Task: estimate the r2SCAN+rVV10 result for 3R-NbSe₂ in R3m, no. 160.
Answer: ΔE_f -1.0 eV per atom

Q: What does r2SCAN with HSE06 band edges give for a Cu interstitial in CsH₃Mg in R-3m, no. 166?
A: The transition level (+1/+3) above E_v is 0.41 eV, the transition level (+1/+3) below E_c is 3.26 eV, the donor level (0/+1) above E_v is 3.46 eV and the donor level (0/+1) below E_c is 0.22 eV.